Simulation summary

formula; case; theory; remark; overall reaction energy, normalized per atom removed [eV]
α-AlF₃(011̄2) with one extra AlF₃ formula unit; reaction Al* + 3 F* + THF(g) → AlF3(THF)(g) at the added Al atom (originally bonded to 5 F), in-plane supercell area: 1.92 nm2; ωB97M-V//r2SCAN+rVV10; not checked against measurements; 1.57